Simulation summary

CaLaCu2Si4 (Amm2) by DFT-PBEsol => average DOS within approximately ±0.2 eV of the Fermi level 0.324 states/eV per atom
V3Mo2Cr4 (P-3m1), under 15 GPa by DFT-r2SCAN => average DOS within approximately ±0.2 eV of the Fermi level 0.512 states/eV per atom
rock-salt cobalt(II) oxide, ε_biax = +1.6% in the (110) plane, all other strains zero by DFT (LDA) (remark: not the ground state) => average DOS within approximately ±0.2 eV of the Fermi level 2.064 states/eV per atom, mean Fermi velocity ⟨v_F⟩ 1.478 10⁵ m/s, spin polarisation of the electronic states near the Fermi level -67.94 %, maximum spin magnetic moment on a single atom 2.253 μ_B [measured: unstrained CoO (Fm-3m): ordered moment 3.8 μB (for Co, bulk)]
CaPt2AlSi (P4/nmm) by AM05 => average DOS within approximately ±0.2 eV of the Fermi level 0.565 states/eV per atom
Cu4AgGa (Cmmm), constrained to the Au4AgGa lattice by DFT-r2SCAN => average DOS within approximately ±0.2 eV of the Fermi level 0.337 states/eV per atom
NbCo3Al2 (P4/mmm) by DFT-r2SCAN => average DOS within approximately ±0.2 eV of the Fermi level 0.467 states/eV per atom, G_VRH 119.8 GPa, aggregate Young's modulus Y (VRH) 301.4 GPa, single-crystal elastic constant C11 352.1 GPa, single-crystal elastic constant C12 128.0 GPa, single-crystal elastic constant C13 140.5 GPa
CoFeAs (P4/nmm) by SCAN => average DOS within approximately ±0.2 eV of the Fermi level 0.882 states/eV per atom, spin polarisation of the electronic states near the Fermi level -43.47 %, maximum spin magnetic moment on a single atom 2.649 μ_B
Zr2NbSb (P4/mmm) by optB88-vdW => average DOS within approximately ±0.2 eV of the Fermi level 0.627 states/eV per atom, mean Fermi velocity ⟨v_F⟩ 3.950 10⁵ m/s
CoCrCl6 (R-3) by DFT-r2SCAN => average DOS within approximately ±0.2 eV of the Fermi level 0.577 states/eV per atom, spin polarisation of the electronic states near the Fermi level -98.89 %, maximum spin magnetic moment on a single atom 2.743 μ_B
VRu7 (P-6m2) by DFT-PBEsol => average DOS within approximately ±0.2 eV of the Fermi level 0.995 states/eV per atom, G_VRH 191.9 GPa, aggregate Young's modulus Y (VRH) 482.0 GPa, single-crystal elastic constant C11 576.9 GPa, single-crystal elastic constant C12 205.8 GPa, single-crystal elastic constant C13 189.2 GPa
MnRuCo3Ni3 (Amm2) by DFT-PBEsol => average DOS within approximately ±0.2 eV of the Fermi level 1.314 states/eV per atom, spin polarisation of the electronic states near the Fermi level 19.40 %, maximum spin magnetic moment on a single atom 2.858 μ_B
Co2Ni3 (I4/mmm), constrained to the Rh2Ni3 lattice by DFT-PBEsol => average DOS within approximately ±0.2 eV of the Fermi level 1.373 states/eV per atom, spin-orbit-induced magnetic anisotropy energy (positive for an easy axis) -0.003 meV per atom, MCA energy density (+ easy axis, − easy plane) -0.035 MJ/m³, orbital contribution to the magnetic moment of the most magnetic element 0.094 μ_B [measured: unstrained Co0.4Ni0.6 (alloy, Fm-3m): magnetic anisotropy constant -0.0074 MJ/m³ (293 K, K1; composition in %)]
Al2TaC2 (C2/c) by DFT-r2SCAN => average DOS within approximately ±0.2 eV of the Fermi level 0.231 states/eV per atom, G_VRH 81.41 GPa, aggregate Young's modulus Y (VRH) 212.4 GPa, VRH Poisson's ratio 0.304, longitudinal sound speed in the polycrystalline material 6.285 km/s, polycrystalline transverse sound velocity 3.333 km/s
nickel monosilicide (Pmmn) by MS-B86bl => average DOS within approximately ±0.2 eV of the Fermi level 0.266 states/eV per atom, mean Fermi velocity ⟨v_F⟩ 6.039 10⁵ m/s
AgCu2GaSe4 (I-42m) by mTASK => average DOS within approximately ±0.2 eV of the Fermi level 0.654 states/eV per atom
K2MgCoH6 (P-3m1) by LDA (VWN) => average DOS within approximately ±0.2 eV of the Fermi level 0.295 states/eV per atom
MoIr2Co (Cmcm), +0.75% biaxial strain in the (001) plane by DFT (LDA) => average DOS within approximately ±0.2 eV of the Fermi level 0.891 states/eV per atom
Ni7Ge (Fm-3m) by vdW-DF-C09 => average DOS within approximately ±0.2 eV of the Fermi level 1.353 states/eV per atom, spin polarisation of the electronic states near the Fermi level -60.87 %, maximum spin magnetic moment on a single atom 0.518 μ_B
Ti3Fe4Ga (P4/mmm) by WC => average DOS within approximately ±0.2 eV of the Fermi level 0.624 states/eV per atom
tetragonal dichromium boride by MN15-L => average DOS within approximately ±0.2 eV of the Fermi level 0.716 states/eV per atom
LiTiPb2O6 (I4/m) by rMS-RPBEl => average DOS within approximately ±0.2 eV of the Fermi level 0.299 states/eV per atom
carbon ditelluride (Cmce), under 2 GPa by mTASK => average DOS within approximately ±0.2 eV of the Fermi level 0.029 states/eV per atom
MnIr2Al3 (P4/mmm), -1.2% biaxial strain parallel to (110) by rMS-RPBEl => average DOS within approximately ±0.2 eV of the Fermi level 0.323 states/eV per atom, spin polarisation of the electronic states near the Fermi level -68.70 %, maximum spin magnetic moment on a single atom 1.627 μ_B
MoMnIrGe (F-43m), uniaxial ε_[001] = +2%, ε_⊥ = 0 by DFT (LDA) => average DOS within approximately ±0.2 eV of the Fermi level 0.360 states/eV per atom, mean Fermi velocity ⟨v_F⟩ 3.340 10⁵ m/s, spin polarisation of the electronic states near the Fermi level 34.54 %, maximum spin magnetic moment on a single atom 2.571 μ_B, spin-orbit-induced magnetic anisotropy energy (positive for an easy axis) 0.036 meV per atom, MCA energy density (+ easy axis, − easy plane) 0.420 MJ/m³